DFT results

* wolfram [Im-3m], ordered alloy with Ti on 1 of 16 W sites, charge-neutral W15Ti cell with Pm-3m symmetry, uniaxial tensile loading along [100], all other stress components relaxed to zero: DFT (r2SCAN) transverse strain (perpendicular to the load and to [010], at 15% tensile strain) -4.2 %, transverse strain (perpendicular to the load and to [010], at 16.4% tensile strain) -4.7 %, transverse strain (perpendicular to the load and to [010], at 17.5% tensile strain) -5.0 %, transverse strain (perpendicular to the load and to [010], at 18.8% tensile strain) -5.5 %, transverse strain (perpendicular to the load and to [010], at 20% tensile strain) -6.0 %
* zirconium(IV) oxide [Pca2_1], polar orthorhombic structure with a > c > b, pulled along [001], all other stress components relaxed to zero: DFT (r2SCAN) transverse strain (perpendicular to the load and to [100], at 1% tensile strain) -0.3 %, transverse strain (perpendicular to the load and to [100], at 2.5% tensile strain) -0.7 %, transverse strain (perpendicular to the load and to [100], at 5% tensile strain) -1.5 %, transverse strain (perpendicular to the load and to [100], at 6.2% tensile strain) -2.0 %, transverse strain (perpendicular to the load and to [100], at 7.5% tensile strain) -2.5 %, transverse strain (perpendicular to the load and to [100], at 7.9% tensile strain) -2.7 %
* magnesium aluminium oxide [Fd-3m], spinel structure, uniaxial tension along [111], other stresses relaxed: DFT (r2SCAN) transverse strain (along [1-10], at 15% tensile strain) -1.6 %, transverse strain (along [1-10], at 17.5% tensile strain) -1.5 %, transverse strain (along [1-10], at 20% tensile strain) -1.3 %, transverse strain (along [1-10], at 22.5% tensile strain) -1.0 %, transverse strain (along [1-10], at 25% tensile strain) -0.8 %
* copper [Fm-3m], ordered alloy with Zr on 1 of 16 Cu sites, Cu15Zr (neutral, Fmmm), loaded in tension along [110] with the transverse and shear stresses relaxed: DFT (r2SCAN) transverse strain (perpendicular to the load and to [001], at 1% tensile strain) 0.3 %, transverse strain (perpendicular to the load and to [001], at 2.5% tensile strain) 0.6 %, transverse strain (perpendicular to the load and to [001], at 3.8% tensile strain) 0.9 %, transverse strain (perpendicular to the load and to [001], at 4.4% tensile strain) 1.1 %, transverse strain (perpendicular to the load and to [001], at 5% tensile strain) 1.3 %, transverse strain (perpendicular to the load and to [001], at 6.2% tensile strain) 1.8 %
* elemental phosphorus [Cmce], black phosphorus structure, a < c < b, uniaxial tension along [100], other stresses relaxed: r2SCAN+rVV10 (remark: past the first instability in r2SCAN+rVV10) transverse strain (perpendicular to the load and to [010], at 22.5% tensile strain) -15.5 %, transverse strain (perpendicular to the load and to [010], at 25% tensile strain) -16.6 %, transverse strain (perpendicular to the load and to [010], at 27.5% tensile strain) -17.7 %, transverse strain (perpendicular to the load and to [010], at 30% tensile strain) -19.0 %
* niobium trialuminide [I4/mmm], D0₂₂, ideal tension in [100], relaxed transverse and shear stresses: DFT (r2SCAN) transverse strain (perpendicular to the load and to [010], at 1% tensile strain) -0.1 %, transverse strain (perpendicular to the load and to [010], at 2.5% tensile strain) -0.2 %, transverse strain (perpendicular to the load and to [010], at 5% tensile strain) -0.4 %, transverse strain (perpendicular to the load and to [010], at 7.5% tensile strain) -0.5 %, transverse strain (perpendicular to the load and to [010], at 10% tensile strain) -0.5 %, transverse strain (perpendicular to the load and to [010], at 12.5% tensile strain) -0.4 %
* Ru [P63/mmc], ordered alloy with Rh on 1 of 16 Ru sites, neutral Ru15Rh cell of symmetry P-6m2, in tension along [0001], other stresses relaxed: DFT (r2SCAN) transverse strain (perpendicular to the load and to [2-1-10], at 10.9% tensile strain) -1.9 %, transverse strain (perpendicular to the load and to [2-1-10], at 12.5% tensile strain) -2.2 %, transverse strain (perpendicular to the load and to [2-1-10], at 15% tensile strain) -2.7 %
* KTaO3 [Pm-3m], cubic perovskite structure, in tension along [111], other stresses relaxed: DFT (r2SCAN) (remark: run without spin, though a magnetic state lies lower at the highest stress; past the first instability in r2SCAN) transverse strain (along [1-10], at 1% tensile strain) -0.3 %, transverse strain (along [1-10], at 2.5% tensile strain) -0.7 %, transverse strain (along [1-10], at 5% tensile strain) -1.3 %, transverse strain (along [1-10], at 7.5% tensile strain) -2.0 %, transverse strain (along [1-10], at 10% tensile strain) -2.5 %, transverse strain (along [1-10], at 12.5% tensile strain) -3.1 %
* indium monophosphide [F-43m], ordered alloy with Be on 1 of 8 In sites, neutral In7BeP8 supercell, space group F-43m, uniaxial tension along [111], all other stress components relaxed: DFT (r2SCAN) transverse strain (along [1-10], at 12.5% tensile strain) -2.3 %, transverse strain (along [1-10], at 15% tensile strain) -2.6 %, transverse strain (along [1-10], at 17.5% tensile strain) -2.7 %, transverse strain (along [1-10], at 18.9% tensile strain) -2.7 %, transverse strain (along [1-10], at 19.5% tensile strain) -2.7 %, transverse strain (along [1-10], at 20% tensile strain) -2.6 %
* ruthenium monosilicide [Pm-3m], relaxed [111] tensile loading at a fixed hydrostatic pressure of 4 GPa, with the pressurized crystal as the stress and strain reference: DFT (r2SCAN) (remark: past the first instability in r2SCAN) transverse strain (perpendicular to the load and to [1-10], at 10% tensile strain) -2.9 %, transverse strain (perpendicular to the load and to [1-10], at 12.5% tensile strain) -3.5 %, transverse strain (perpendicular to the load and to [1-10], at 15% tensile strain) -4.0 %, transverse strain (perpendicular to the load and to [1-10], at 17.5% tensile strain) -4.6 %, transverse strain (perpendicular to the load and to [1-10], at 20% tensile strain) -5.2 %, transverse strain (perpendicular to the load and to [1-10], at 22.5% tensile strain) -5.7 %
* molybdenum [Im-3m], ordered alloy with Mn on 1 of 16 Mo sites, charge-neutral Mo15Mn cell with Pm-3m symmetry, uniaxial tensile loading along [100], all other stress components relaxed to zero: DFT (r2SCAN) transverse strain (perpendicular to the load and to [010], at 1% tensile strain) -0.3 %, transverse strain (perpendicular to the load and to [010], at 2.5% tensile strain) -0.6 %, transverse strain (perpendicular to the load and to [010], at 5% tensile strain) -1.3 %, transverse strain (perpendicular to the load and to [010], at 7.5% tensile strain) -1.9 %, transverse strain (perpendicular to the load and to [010], at 10% tensile strain) -2.6 %, transverse strain (perpendicular to the load and to [010], at 12.5% tensile strain) -3.4 %
* indium monoarsenide [F-43m], tensile axis [100], superimposed isotropic tension held at 2 GPa, remaining stresses relaxed, with the hydrostatically expanded crystal as the stress and strain reference: DFT (r2SCAN) transverse strain (perpendicular to the load and to [010], at 15% tensile strain) -3.6 %, transverse strain (perpendicular to the load and to [010], at 17.5% tensile strain) -4.0 %, transverse strain (perpendicular to the load and to [010], at 20% tensile strain) -4.3 %, transverse strain (perpendicular to the load and to [010], at 22.5% tensile strain) -4.7 %, transverse strain (perpendicular to the load and to [010], at 25% tensile strain) -5.0 %, transverse strain (perpendicular to the load and to [010], at 27.5% tensile strain) -5.3 %
* hafnium disilicide [Cmcm], C49 structure, axes c < a < b, in tension along [100], other stresses relaxed: DFT (r2SCAN) transverse strain (perpendicular to the load and to [010], at 1% tensile strain) -0.2 %, transverse strain (perpendicular to the load and to [010], at 2.5% tensile strain) -0.6 %, transverse strain (perpendicular to the load and to [010], at 5% tensile strain) -1.2 %, transverse strain (perpendicular to the load and to [010], at 7.5% tensile strain) -1.9 %, transverse strain (perpendicular to the load and to [010], at 10% tensile strain) -2.5 %
* NbN [Fm-3m], under a constant hydrostatic pressure of 4 GPa, in tension along [111], other stresses relaxed, stress and strain counted from the hydrostatic state: DFT (r2SCAN) (remark: in r2SCAN the structure is unstable, or nearly so, even before it's strained) transverse strain (along [1-10], at 1% tensile strain) -0.4 %, transverse strain (along [1-10], at 2.5% tensile strain) -1.0 %, transverse strain (along [1-10], at 5% tensile strain) -1.9 %, transverse strain (along [1-10], at 7.5% tensile strain) -2.8 %, transverse strain (along [1-10], at 10% tensile strain) -3.7 %, transverse strain (along [1-10], at 12.5% tensile strain) -4.7 %
* carborundum [F-43m], compressed along the [110] axis, cell otherwise free to relax: DFT (r2SCAN) (remark: past the first instability in r2SCAN) transverse strain (perpendicular to the load and to [001], at 14% compressive strain) -0.9 %, transverse strain (perpendicular to the load and to [001], at 16% compressive strain) -1.0 %, transverse strain (perpendicular to the load and to [001], at 18% compressive strain) -0.6 %, transverse strain (perpendicular to the load and to [001], at 20% compressive strain) 0.4 %, transverse strain (perpendicular to the load and to [001], at 20.8% compressive strain) 1.1 %, transverse strain (perpendicular to the load and to [001], at 22% compressive strain) 2.2 %
* dititanium nitride [P4_2/mnm], anti-rutile-type structure, in tension along [100], other stresses relaxed: DFT (r2SCAN) transverse strain (perpendicular to the load and to [010], at 1% tensile strain) -0.1 %, transverse strain (perpendicular to the load and to [010], at 2.5% tensile strain) -0.3 %, transverse strain (perpendicular to the load and to [010], at 5% tensile strain) -0.8 %, transverse strain (perpendicular to the load and to [010], at 7.5% tensile strain) -1.2 %, transverse strain (perpendicular to the load and to [010], at 10% tensile strain) -1.7 %, transverse strain (perpendicular to the load and to [010], at 12.5% tensile strain) -2.1 %
* RuAl [Pm-3m], in tension along [210], other stresses relaxed: DFT (r2SCAN) (remark: past the first instability in r2SCAN) transverse strain (along [001], at 22.5% tensile strain) -7.7 %
* titanium(IV) oxide [I4_1/amd], anatase, tension in the [110] direction, remaining stresses allowed to relax: DFT (r2SCAN) (remark: past the first instability in r2SCAN) transverse strain (along [001], at 22.5% tensile strain) -6.6 %, transverse strain (along [001], at 25% tensile strain) -7.1 %, transverse strain (along [001], at 27.5% tensile strain) -7.5 %, transverse strain (along [001], at 30% tensile strain) -8.0 %, transverse strain (along [001], at 32.5% tensile strain) -8.5 %, transverse strain (along [001], at 35% tensile strain) -8.8 %
* gallium sesquioxide [R-3c], corundum lattice, stretched along [10-10] with full lateral and shear relaxation: DFT (r2SCAN) transverse strain (perpendicular to the load and to [-12-10], at 1% tensile strain) -0.2 %, transverse strain (perpendicular to the load and to [-12-10], at 2.5% tensile strain) -0.5 %, transverse strain (perpendicular to the load and to [-12-10], at 5% tensile strain) -0.8 %, transverse strain (perpendicular to the load and to [-12-10], at 7.5% tensile strain) -1.0 %, transverse strain (perpendicular to the load and to [-12-10], at 8.8% tensile strain) -0.9 %, transverse strain (perpendicular to the load and to [-12-10], at 10% tensile strain) -0.7 %
* CoAl [Pm-3m], in tension along [100], other stresses relaxed: DFT (r2SCAN) (remark: run without spin, though a magnetic state lies lower at the highest stress; past the first instability in r2SCAN) transverse strain (perpendicular to the load and to [010], at 42.5% tensile strain) -9.8 %, transverse strain (perpendicular to the load and to [010], at 45% tensile strain) -10.1 %, transverse strain (perpendicular to the load and to [010], at 47.5% tensile strain) -10.3 %, transverse strain (perpendicular to the load and to [010], at 50% tensile strain) -10.5 %, transverse strain (perpendicular to the load and to [010], at 52.5% tensile strain) -10.7 %, transverse strain (perpendicular to the load and to [010], at 55% tensile strain) -10.8 %
* vanadium trialuminide [I4/mmm], D0₂₂, ideal tension in [001], relaxed transverse and shear stresses: DFT (r2SCAN) (remark: run without spin, though a magnetic state lies lower at the highest stress) transverse strain (perpendicular to the load and to [100], at 1% tensile strain) -0.1 %, transverse strain (perpendicular to the load and to [100], at 2.5% tensile strain) -0.3 %, transverse strain (perpendicular to the load and to [100], at 5% tensile strain) -0.6 %, transverse strain (perpendicular to the load and to [100], at 7.5% tensile strain) -0.8 %, transverse strain (perpendicular to the load and to [100], at 10% tensile strain) -0.9 %, transverse strain (perpendicular to the load and to [100], at 12.5% tensile strain) -1.0 %
* chromium disilicide [P6_222], C40 phase, under uniaxial tensile stress along [2-1-10]: DFT (r2SCAN) transverse strain (along [0001], at 1% tensile strain) -0.2 %, transverse strain (along [0001], at 2.5% tensile strain) -0.6 %, transverse strain (along [0001], at 5% tensile strain) -1.1 %, transverse strain (along [0001], at 7.5% tensile strain) -1.6 %, transverse strain (along [0001], at 10% tensile strain) -2.2 %, transverse strain (along [0001], at 12.5% tensile strain) -2.7 %
* GaSb [F-43m], in compression along [100], other stresses relaxed: DFT (r2SCAN) transverse strain (along [010], at 12% compressive strain) 4.4 %, transverse strain (along [010], at 14% compressive strain) 5.4 %, transverse strain (along [010], at 16% compressive strain) 6.3 %, transverse strain (along [010], at 18% compressive strain) 7.3 %, transverse strain (along [010], at 20% compressive strain) 8.3 %
* rhodium monosilicide [P2_13], B20 structure, [111] uniaxial tensile loading, lateral stresses relaxed to zero: DFT (r2SCAN) transverse strain (along [2-1-1], at 15% tensile strain) -3.9 %, transverse strain (along [2-1-1], at 17.5% tensile strain) -4.5 %, transverse strain (along [2-1-1], at 20% tensile strain) -5.3 %, transverse strain (along [2-1-1], at 22.5% tensile strain) -6.1 %, transverse strain (along [2-1-1], at 25% tensile strain) -6.9 %
* NiAl3 [Pnma], cementite-type structure, axes c < a < b, in tension along [010], other stresses relaxed: DFT (r2SCAN) transverse strain (along [100], at 1% tensile strain) -0.3 %, transverse strain (along [100], at 2.5% tensile strain) -0.8 %, transverse strain (along [100], at 5% tensile strain) -2.0 %, transverse strain (along [100], at 7.5% tensile strain) -3.8 %, transverse strain (along [100], at 10% tensile strain) -5.7 %
* indium mononitride [P6_3mc], wurtzite, uniaxial tension along [10-10], all other stress components relaxed: DFT (r2SCAN) transverse strain (along [-12-10], at 1% tensile strain) -0.4 %, transverse strain (along [-12-10], at 2.5% tensile strain) -0.9 %, transverse strain (along [-12-10], at 5% tensile strain) -1.7 %, transverse strain (along [-12-10], at 7.5% tensile strain) -2.3 %, transverse strain (along [-12-10], at 10% tensile strain) -2.8 %, transverse strain (along [-12-10], at 12.5% tensile strain) -3.2 %
* Co [P63/mmc], under a constant hydrostatic pressure of 8 GPa, in tension along [0001], other stresses relaxed, stress and strain counted from the hydrostatic state: DFT (PBEsol) (remark: past the first instability in PBEsol) transverse strain (perpendicular to the load and to [2-1-10], at 12.5% tensile strain) -2.0 %, transverse strain (perpendicular to the load and to [2-1-10], at 15% tensile strain) -2.3 %, transverse strain (perpendicular to the load and to [2-1-10], at 17.5% tensile strain) -2.6 %, transverse strain (perpendicular to the load and to [2-1-10], at 20% tensile strain) -2.8 %, transverse strain (perpendicular to the load and to [2-1-10], at 22.5% tensile strain) -3.1 %, transverse strain (perpendicular to the load and to [2-1-10], at 25% tensile strain) -3.3 %
* cadmium(II) telluride [F-43m], compressed along the [111] axis, cell otherwise free to relax: DFT (r2SCAN) (remark: past the first instability in r2SCAN) transverse strain (perpendicular to the load and to [1-10], at 26% compressive strain) 7.7 %, transverse strain (perpendicular to the load and to [1-10], at 28% compressive strain) 8.2 %, transverse strain (perpendicular to the load and to [1-10], at 30% compressive strain) 8.7 %
* diplatinum silicide [I4/mmm], tensile axis ∥ [001], all other σij = 0: DFT (r2SCAN) (remark: past the first instability in r2SCAN) transverse strain (perpendicular to the load and to [100], at 17.5% tensile strain) -4.0 %, transverse strain (perpendicular to the load and to [100], at 20% tensile strain) -4.4 %, transverse strain (perpendicular to the load and to [100], at 22.5% tensile strain) -4.8 %, transverse strain (perpendicular to the load and to [100], at 25% tensile strain) -5.1 %, transverse strain (perpendicular to the load and to [100], at 27.5% tensile strain) -5.4 %, transverse strain (perpendicular to the load and to [100], at 30% tensile strain) -5.7 %